MgPd₃Ga₂ (space group #123); r2SCAN meta-GGA; electrons per atom (filled shells, Pd 4d): 9.4; band centre from the Fermi level (filled shells, Pd 4d): -3.60 eV; electrons per atom (filled shells, Ga 4s): 1.1; band centre from the Fermi level (filled shells, Ga 4s): -7.58 eV; electrons per atom (filled shells, Ga 4p): 2.2; band centre from the Fermi level (filled shells, Ga 4p): -4.18 eV
Pd₄Pt₅Ag₂ (space group #12); r2SCAN meta-GGA; electrons per atom (filled shells, Pd 4d): 9.3; band centre from the Fermi level (filled shells, Pd 4d): -2.40 eV; electrons per atom (filled shells, Pt 5d): 9.0; band centre from the Fermi level (filled shells, Pt 5d): -3.13 eV; electrons per atom (filled shells, Ag 4d): 9.8; band centre from the Fermi level (filled shells, Ag 4d): -4.18 eV
PdGeSb (space group #14); r2SCAN meta-GGA; electrons per atom (filled shells, Pd 4d): 9.2; band centre from the Fermi level (filled shells, Pd 4d): -4.07 eV; electrons per atom (filled shells, Ge 4s): 1.6; band centre from the Fermi level (filled shells, Ge 4s): -8.37 eV; electrons per atom (filled shells, Ge 4p): 2.6; band centre from the Fermi level (filled shells, Ge 4p): -3.29 eV
CsV2SbO8 (space group P-3); r2SCAN meta-GGA; electrons per atom (filled shells, Sb 5p): 1.0; band centre from the valence band top (filled shells, Sb 5p): -4.78 eV; electrons per atom (filled shells, O 2p): 4.9; band centre from the valence band top (filled shells, O 2p): -1.89 eV
Tl₂PbAt₄ (space group #65); r2SCAN+rVV10; electrons per atom (filled shells, Pb 6p): 1.6; band centre from the valence band top (filled shells, Pb 6p): -2.99 eV; electrons per atom (filled shells, At 6p): 5.2; band centre from the valence band top (filled shells, At 6p): -1.99 eV
La3Rh4Ge4 (space group I-43m); r2SCAN meta-GGA; electrons per atom (filled shells, Ge 4s): 1.4; band centre from the Fermi level (filled shells, Ge 4s): -9.31 eV; electrons per atom (filled shells, Ge 4p): 2.7; band centre from the Fermi level (filled shells, Ge 4p): -3.40 eV
Cs₂BaCeO₄ (space group #10); r2SCAN meta-GGA; electrons per atom (filled shells, Cs 5p): 5.9; band centre from the valence band top (filled shells, Cs 5p): -8.21 eV; electrons per atom (filled shells, Ba 5p): 5.9; band centre from the valence band top (filled shells, Ba 5p): -10.60 eV; electrons per atom (filled shells, Ce 5d): 1.5; band centre from the valence band top (filled shells, Ce 5d): -1.69 eV
Y₂Ru₃RhSi₄ (space group #115); r2SCAN meta-GGA; electrons per atom (filled shells, Si 3p): 2.8; band centre from the Fermi level (filled shells, Si 3p): -3.69 eV
C₆H₄Cl₂CoN₂ (space group #62); r2SCAN+rVV10; electrons per atom (filled shells, Co 3d): 7.3; band centre from the valence band top (filled shells, Co 3d): -2.05 eV; electrons per atom (filled shells, C 2p): 2.6; band centre from the valence band top (filled shells, C 2p): -5.53 eV; electrons per atom (filled shells, N 2p): 3.4; band centre from the valence band top (filled shells, N 2p): -4.14 eV
BaSrCuGe₂Si (space group #69); r2SCAN meta-GGA; electrons per atom (filled shells, Ge 4p): 3.4; band centre from the Fermi level (filled shells, Ge 4p): -2.68 eV; electrons per atom (filled shells, Si 3p): 3.4; band centre from the Fermi level (filled shells, Si 3p): -2.62 eV
Ba₃Cu₂Zn₂Sb₄ (space group #164); r2SCAN+rVV10; electrons per atom (filled shells, Ba 5p): 6.0; band centre from the Fermi level (filled shells, Ba 5p): -14.02 eV; electrons per atom (filled shells, Cu 3d): 9.8; band centre from the Fermi level (filled shells, Cu 3d): -3.00 eV; electrons per atom (filled shells, Zn 3d): 10; band centre from the Fermi level (filled shells, Zn 3d): -7.71 eV
Rb₂Au₂TiS₄ (space group #132); r2SCAN+rVV10; electrons per atom (filled shells, S 3p): 4.8; band centre from the valence band top (filled shells, S 3p): -3.39 eV
KPu₂Br₈ (space group #2); r2SCAN+U; electrons per atom (filled shells, K 3p): 6.0; band centre from the Fermi level (filled shells, K 3p): -13.02 eV; electrons per atom (filled shells, Pu 6d): 2.1; electrons per atom (filled shells, Pu 5f): 5.0; band centre from the Fermi level (filled shells, Pu 5f): -1.91 eV; electrons per atom (filled shells, Br 4p): 5.3
La₄Co₃Al₁₆ (space group #123); r2SCAN meta-GGA; electrons per atom (filled shells, La 5d): 2.8; band centre from the Fermi level (filled shells, La 5d): -2.39 eV; electrons per atom (filled shells, La 4f): 0.2; band centre from the Fermi level (filled shells, La 4f): -1.45 eV; electrons per atom (filled shells, Co 3d): 8.0; band centre from the Fermi level (filled shells, Co 3d): -1.61 eV
Y₇Co₂S₂ (space group #44); r2SCAN meta-GGA; electrons per atom (filled shells, Y 4d): 2.1; band centre from the Fermi level (filled shells, Y 4d): -1.70 eV; electrons per atom (filled shells, Co 3d): 7.8; band centre from the Fermi level (filled shells, Co 3d): -1.90 eV; electrons per atom (filled shells, S 3p): 4.7; band centre from the Fermi level (filled shells, S 3p): -4.85 eV
Ba₄PdAu₃ (space group #25); r2SCAN meta-GGA; electrons per atom (filled shells, Ba 5p): 6.0; band centre from the Fermi level (filled shells, Ba 5p): -14.25 eV; electrons per atom (filled shells, Pd 4d): 9.7; band centre from the Fermi level (filled shells, Pd 4d): -2.46 eV; electrons per atom (filled shells, Au 5d): 9.8; band centre from the Fermi level (filled shells, Au 5d): -4.67 eV